Task: estimate the LDA result for wurtzite BN (remark: doubtful: it includes the strain energy of another functional's geometry).
Answer: energy relative to the Fmm2 structure -48.21 meV/atom

Task: estimate the r²SCAN result for ordered CdS0.5Te0.5 (#8) (+3% biaxial strain in the (010) plane).
Answer: lattice constant a 29.67 Å, lattice constant b 4.287 Å, lattice constant c 7.832 Å, density 5.145 g/cm³, mean distance to the nearest neighbour 2.652 Å and shortest distance from Cd to its first shell of neighbours 2.568 Å